Simulation summary

crystal & system & theory & remark & result \\
\hline
Si–H bond scission by F⁻(aq) in the silicon model cluster Si(SiH$_{3}$)(OH)$_{2}$–H & 3 extra explicit H2O, [etchant] = 1 M, associative pathway & ωB97M-V/C-PCM//B3LYP-D4 & this method missed its lab check & Gibbs energy barrier at 25 °C (largest rise from the reactants or any minimum reached first) 57.5 kJ/mol; log10 of the Eyring rate per bond in s⁻¹ (25 °C, 1 mol/L of etchant) 2.7 \\
water-induced Zr–O bond scission in aqueous ZrF$_{3}$-OZr(OH)$_{3}$ (a molecular model of ZrO$_{2}$) & hydrolysis in pure water, 3 additional explicit water molecules & LC-ωPBE-D3(BJ)/SMD//B3LYP-D4 & this method missed its lab check; the metal has fewer neighbors than in many solids, so may react far more easily than its film; the metal may hold too few waters; ωB97M-V's barriers on metals are below measured ones; forms with a further bridge, which can be much lower, were left out & Gibbs energy barrier at 25 °C (largest rise from the reactants or any minimum reached first) 47.7 kJ/mol; log10 of the Eyring rate per bond in s⁻¹ (25 °C, in pure water) 4.4 \\
H$_{3}$O⁺-assisted Si–C bond cleavage by HF in the low-k organosilicate cluster model Si(OH)$_{3}$-CH$_{3}$ in aqueous solution & 1 M pre-complexed etchant, +3 explicit H2O, associative route & r2SCAN-D4/SMD//B3LYP-D4 & this method missed its lab check & Gibbs energy barrier at 25 °C (largest rise from the reactants or any minimum reached first) 142.4 kJ/mol; log10 of the Eyring rate per bond in s⁻¹ (25 °C, 1 mol/L of preassociated etchant) -12.2 \\
Si–N bond-breaking reaction between HF2⁻ and a cluster mimicking silicon nitride (SiF3-NHSi(OH)3) under aqueous conditions & with 3 extra explicit water molecules and 1 M etchant, via an associative route & r2SCAN-D4/SMD//B3LYP-D4 & this method missed its lab check; ωB97M-V's Si-N barriers are far below those from measured etch rates & Gibbs energy barrier at 25 °C (largest rise from the reactants or any minimum reached first) 24.2 kJ/mol; log10 of the Eyring rate per bond in s⁻¹ (25 °C, 1 mol/L of etchant) 8.5 \\